Calculated properties

r²SCAN gives YPtAl3 (P2_1/m) a real part of the dielectric constant at a wavelength of 633 nm of -1.2 and an imaginary part of the dielectric function at 633 nm of 21.
r²SCAN gives Zr6C5 (C2/m) a n(Zr 4d) per atom summed over filled states of 2.8, a n(C 2p) per atom summed over filled states of 3.3 and an occupied C 2p band centre relative to EF of -2.84 eV.
r²SCAN + spin-orbit coupling predicts that C8H28Cl8N4O2Sn (P-1) has a valence-band spin splitting of 0.00 meV, a valence-band spin-splitting constant of 0.00 eV Å, a SOC-induced conduction-band spin splitting of 0.00 meV and a conduction-band spin-splitting constant α of 0.00 eV Å.
r²SCAN gives Pd8AgSi2 (Immm) a L* of 83, an a* (CIELAB colour) of 1, a CIE b* of 5 and a C*ab of 6.
r²SCAN+rVV10 gives C5H3Cl2NS5 (P-1) a formation energy of 0.00 eV atom⁻¹.
r²SCAN predicts that PaNpZr2N4 (P2/m) has a formation energy of -1.84 eV atom⁻¹.
r²SCAN predicts that erbium monosilicate (P2_1/c) (remark: 4f levels left out) has a first-order pressure coefficient of the electronic gap of 28.0 meV/GPa, a computed band-gap deformation potential dE_g/d ln V of -3.91 eV, a computed change in the smallest direct energy gap per unit volumetric strain of -3.27 eV and a bulk modulus B of 139 GPa.
r²SCAN gives ZnMnCr4Se8 (F-43m) an average spin moment per Mn atom including induced moments of 5 μ_B and an average spin moment per Cr atom including induced moments of 3 μ_B.
r²SCAN gives La2Ir4Ga3Al (P-4m2) a resistivity–mean free path product along the worst axis of 24.6 ×10⁻¹⁶ Ω m².
r²SCAN+U gives neptunium pentoxide (P2/c) an average volume per atom of 16.3 Å3/atom.
r²SCAN predicts that iridium-193 Mössbauer spectra of IrZnSn4 (C2/m) has a δ(Ir) relative to metallic Ir of -0.95 mm/s.
r²SCAN predicts that VWCoIr (Pmmm) has a resistivity–mean free path product along the worst axis of 20.7 ×10⁻¹⁶ Ω m².
r²SCAN+U predicts that Fe2GeO5 (Cmcm) has an elastic stiffness C11 of 300 GPa, an elastic stiffness C12 of 152 GPa, an elastic stiffness C13 of 148 GPa, an elastic stiffness C22 of 320 GPa, an elastic stiffness C23 of 106 GPa and an elastic stiffness C33 of 336 GPa.
r²SCAN gives LaCo5P2 (Immm) a Curie-Weiss temperature θCW of 130 K.
r²SCAN + spin-orbit coupling gives Cu2HfTe2Se (C2/m) a valence-band spin splitting of 0.00 meV, a valence-band spin-splitting constant of 0.00 eV Å, a SOC-induced conduction-band spin splitting of 0.00 meV and a conduction-band spin-splitting constant α of 0.00 eV Å.
r²SCAN gives V6MnIn (Pm-3) a volume magnetization μ0M of 0.038 T and a spin polarization of the density of states at the Fermi level of -1 %.